{"compound": "BaSn2Bi", "space_group": "P4/mmm", "method": "r2SCAN, for the best-conducting or the mean polarisation", "lowest plasmon energy ħω_p (highest-conductivity or averaged polarization) [eV]": 11.00}
{"compound": "Y2AgI2", "space_group": "P-3m1", "system": "wavelength: 1550, thickness: 10", "method": "PBE, for the best-conducting or the mean polarisation", "lowest plasmon energy ħω_p (highest-conductivity or averaged polarization) [eV]": 1.39}
{"compound": "Pd2TeSe6", "space_group": "R-3", "system": "wavelength: 633, thickness: 10", "method": "r2SCAN, for the best-conducting or the mean polarisation", "remark": "above a zero of ε1 at 6.28 eV that is too damped to count", "lowest plasmon energy ħω_p (highest-conductivity or averaged polarization) [eV]": 21.43}
{"compound": "SnNbS4", "space_group": "P-3m1", "method": "r2SCAN, for the best-conducting or the mean polarisation", "remark": "above a zero of ε1 at 1.08 eV that is too damped to count", "lowest plasmon energy ħω_p (highest-conductivity or averaged polarization) [eV]": 19.57}
{"compound": "CaYPt2P2", "space_group": "P-6m2", "method": "r2SCAN+rVV10, for the best-conducting or the mean polarisation", "lowest plasmon energy ħω_p (highest-conductivity or averaged polarization) [eV]": 17.41}
{"compound": "PdBeSi", "space_group": "F-43m", "system": "wavelength: 532, thickness: 10", "method": "PBEsol, for the best-conducting or the mean polarisation", "lowest plasmon energy ħω_p (highest-conductivity or averaged polarization) [eV]": 3.05}
{"compound": "YTe3", "space_group": "Cmcm", "method": "r2SCAN+rVV10, for the best-conducting or the mean polarisation", "lowest plasmon energy ħω_p (highest-conductivity or averaged polarization) [eV]": 16.62}
{"compound": "KSrTa2O6", "space_group": "P4/mmm", "method": "r2SCAN+rVV10, for the best-conducting or the mean polarisation", "lowest plasmon energy ħω_p (highest-conductivity or averaged polarization) [eV]": 1.97}
{"compound": "Th3Si2", "space_group": "P4/mbm", "method": "r2SCAN, for the best-conducting or the mean polarisation", "remark": "above a zero of ε1 at 1.00 eV that is too damped to count", "lowest plasmon energy ħω_p (highest-conductivity or averaged polarization) [eV]": 14.70}
{"compound": "SnTa2MoS6", "space_group": "P-6m2", "system": "wavelength: 633, thickness: 10", "method": "r2SCAN, for the best-conducting or the mean polarisation", "lowest plasmon energy ħω_p (highest-conductivity or averaged polarization) [eV]": 1.37}
{"compound": "NiAs-type TiSe", "method": "r2SCAN, for the best-conducting or the mean polarisation", "lowest plasmon energy ħω_p (highest-conductivity or averaged polarization) [eV]": 20.43}
{"compound": "LuGa3", "space_group": "Pm-3m", "method": "r2SCAN, for the best-conducting or the mean polarisation", "lowest plasmon energy ħω_p (highest-conductivity or averaged polarization) [eV]": 14.59}
{"compound": "MgCu2-type SrAl2", "method": "r2SCAN, for the best-conducting or the mean polarisation", "lowest plasmon energy ħω_p (highest-conductivity or averaged polarization) [eV]": 12.53}
{"compound": "Sr2Mg2In", "space_group": "Immm", "system": "wavelength: 350, thickness: 10", "method": "PBEsol, for the best-conducting or the mean polarisation", "remark": "above a zero of ε1 at 0.56 eV that is too damped to count", "lowest plasmon energy ħω_p (highest-conductivity or averaged polarization) [eV]": 9.36}
{"compound": "BaIn6Ge2", "space_group": "P4/mmm", "method": "r2SCAN, for the best-conducting or the mean polarisation", "lowest plasmon energy ħω_p (highest-conductivity or averaged polarization) [eV]": 11.38}
{"compound": "Li2Sn5", "space_group": "P4/mbm", "system": "wavelength: 633, thickness: 10", "method": "r2SCAN+rVV10, for the best-conducting or the mean polarisation", "lowest plasmon energy ħω_p (highest-conductivity or averaged polarization) [eV]": 14.21}
{"compound": "Li3MgPt2Ge2", "space_group": "R3m", "system": "wavelength: 633, thickness: 10", "method": "PBEsol, for the best-conducting or the mean polarisation", "lowest plasmon energy ħω_p (highest-conductivity or averaged polarization) [eV]": 2.39}
{"compound": "TiMoTc2", "space_group": "Fm-3m", "method": "r2SCAN, for the best-conducting or the mean polarisation", "lowest plasmon energy ħω_p (highest-conductivity or averaged polarization) [eV]": 10.91}
{"compound": "LiMgIn", "space_group": "Pnma", "method": "r2SCAN, for the best-conducting or the mean polarisation", "remark": "above a zero of ε1 at 0.63 eV that is too damped to count", "lowest plasmon energy ħω_p (highest-conductivity or averaged polarization) [eV]": 11.32}
{"compound": "Li2PtAl", "space_group": "F-43m", "method": "r2SCAN, for the best-conducting or the mean polarisation", "lowest plasmon energy ħω_p (highest-conductivity or averaged polarization) [eV]": 7.74}
{"compound": "ZrSiTe", "space_group": "P4/nmm", "method": "r2SCAN, for the best-conducting or the mean polarisation", "lowest plasmon energy ħω_p (highest-conductivity or averaged polarization) [eV]": 17.70}
{"compound": "Cu2ZnGa", "space_group": "Pnma", "system": "wavelength: 633, thickness: 10", "method": "r2SCAN, for the best-conducting or the mean polarisation", "remark": "above a zero of ε1 at 1.83 eV that is too damped to count", "lowest plasmon energy ħω_p (highest-conductivity or averaged polarization) [eV]": 14.84}
{"compound": "Rh4SiP", "space_group": "P4/mmm", "method": "r2SCAN, for the best-conducting or the mean polarisation", "lowest plasmon energy ħω_p (highest-conductivity or averaged polarization) [eV]": 22.14}
{"compound": "ScNb3S8", "space_group": "P-3m1", "method": "r2SCAN, for the best-conducting or the mean polarisation", "lowest plasmon energy ħω_p (highest-conductivity or averaged polarization) [eV]": 1.09}